DFT results

According to r2SCAN+rVV10, the (001) surface of Cu2ZnSiTe2Se2 (Fmm2) (remark: may be polar) has a surface formation energy of 1.01 J m⁻². At the r2SCAN meta-GGA level, the (311) surface of KLaTiNbO6 (F-43m) shows a surface formation energy of 1.32 J m⁻². According to r2SCAN+U, TiSn$_2$O$_4$(110) (P4$_2$/mbc) has a surface formation energy of 0.27 J m⁻². According to r2SCAN meta-GGA, Na$_2$Ga$_7$Ge(101) (P-4m2) has a surface formation energy of 0.61 J m⁻².